Simulation summary

[r2SCAN+D4] MoO3·H2O [Cmc21]: calculated minimum direct band gap = 1.98 eV